compound	system	functional	result
wz-Al$_{0.75}$Sc$_{0.25}$N with a cation-site Y concentration of 16.7%	(0001) film at 0% biaxial strain, one quasi-random Al28Sc12Y8N48 cell, uniform polarization reversal through the layered hexagonal structure	r²SCAN+rVV10	P$_{s}$ along c (ΔP/2) 100.0 μC cm⁻²; mean anion displacement between the two polarization states, relative to the cations 1.016 Å; effective charge of an anion over its travel -3.02 e
wz-Al$_{0.75}$Sc$_{0.25}$N with a cation-site Ga concentration of 50%	stress-free, one quasi-random Ga24Sc12Al12N48 cell, uniform polarization reversal through the layered hexagonal structure	r2SCAN	P$_{s}$ along c (ΔP/2) 120.9 μC cm⁻²